First-principles data

Compound & Space group & Case & Functional & Result \\
\hline
cuprite (copper(I) oxide) & - & +1.6% isotropic strain within the (110) plane & PET-MAD-S 1.6 (machine-learned potential) & strain energy 0.966 meV per atom; ⟨σ$_∥$⟩ (tension positive) 0.792 GPa \\
Li$_4$Ni$_3$O$_8$W & R$\bar{3}$m & - & PBE+U & maximum local spin moment 1.760 Bohr magnetons \\